First-principles data

monoclinic Ag₂I₄Sr [C2/m, monoclinic] by DFT-HSE06 => calculated VBM–CBM gap 3.56 eV
trigonal CdS₃TeZn₃ [P3m1, trigonal], uniaxial strain ∥ [1-100]: -0.75% by DFT-HSE06 (remark: without LO-TO splitting) => highest Γ-point phonon frequency 333 1/cm
Ti3Ta3Al2C4 [P-3m1] by DFT-PBEsol => compression modulus 198 GPa
rhombohedral O₆PbSc₂Ti [R3, rhombohedral], biaxially strained by +2.4% in the (0001) plane by DFT-HSE06 => calculated lowest direct bandgap 3.920 eV